Task: estimate the r2SCAN+SOC result for PtBi$_2$Se (11$\bar{2}$0) (R$\bar{3}$m) (7.9 Å thin film).
Answer: calculated E$_g$ 0.00 eV

Q: What does r2SCAN give for Cd-site Zr in chalcopyrite CdSiAs$_2$ (I$\bar{4}$2d) (substitution level 1/8)?
A: The substitutional energy is 0.59 eV.

Q: What does HSE06+D3(BJ) give for MoReS$_3$Te (Pm) (remark: doubtful: it includes the strain energy of another functional's geometry)?
A: The heat of formation is -0.54 eV per atom.

Task: estimate the HSE06 result for Co$_4$Si$_3$Ge (Cm) (remark: doubtful: it includes the strain energy of another functional's geometry).
Answer: mixing energy relative to CoGe and CoSi in the C2/m structure 9.344 meV/atom

Q: What does HSE06 give for Al$_2$SiTe (110) (I$\bar{4}$2d) (6.3 Å thin film)?
A: The CBM depth below vacuum is 4.89 eV.

Task: estimate the PBEsol result for Te-site Se (7-fold site) in CuAu$_2$Te$_4$ (C2/m) (substitution level 1/16).
Answer: substitutional energy 0.04 eV

Q: What does SCAN give for Mg2CdS2Se (Cmc21) (remark: doubtful: it includes the strain energy of another functional's geometry)?
A: The heat of formation is -1.32 eV per atom.

Task: estimate the PBEsol result for AuAgIn (I4mm).
Answer: cell volume per atom 18.5 Å^3/atom

Q: What does HSE06 give for a slab cut parallel to the (010) plane of Sr$_2$Ag$_2$Ge (slab thickness of about 12 Å, indexed in the ordered cell, Ag atoms nearest the surface replaced with Au)?
A: The electron work function is 2.98 eV.

Q: What does HSE06 give for CoNi$_2$Zn (I4/mmm)?
A: The calculated E$_g$ is 0.00 eV.

Task: estimate the r2SCAN+D3(BJ) result for PoHgSe$_2$ (C2/m).
Answer: heat of formation -0.18 eV per atom

Task: estimate the HSE06 result for PdNi$_5$ (10$\bar{1}$0) (P$\bar{6}$2m) (15.1 Å thin film).
Answer: calculated E$_g$ 0.00 eV

Q: What does r2SCAN50 give for Ga-site W in SC16 GaAs (substitution level 1/16) (remark: doubtful: the moment doesn't fit the electron count, so bands are partly filled on this k-mesh)?
A: The calculated maximum gap around the Fermi energy is 1.025 eV, the calculated occupied-unoccupied gap is 0.000 eV, the net μ$_{spin}$ per cell is 2 Bohr magnetons and the largest on-site spin moment is 1.699 Bohr magnetons.
In experiments on undoped GaAs (cubic, F-43m), the band gap is 1.4 eV (298 K).

Q: What does r2SCAN give for Cs substituting for Ba (8-fold site) in Ba3Zn2Sn2 (C2/m) (1 in 12)?
A: The substitutional energy is 1.43 eV.

Task: estimate the HSE06 result for a neutral vacancy on the S sublattice (site 2 of 2) in La$_4$PtSeS$_2$ (P2/m) (cell size N$_{atoms}$ = 32).
Answer: DOS near E$_F$ (about ±0.4 eV) 0.599 states/eV per atom

Task: estimate the LDA result for Ti-site K in TiO$_2$-II (Pbcn) (substitution level 1/8) (remark: doubtful: the moment doesn't fit the electron count, so bands are partly filled on this k-mesh).
Answer: net μ$_{spin}$ per cell 1.762 Bohr magnetons and largest on-site spin moment 0.579 Bohr magnetons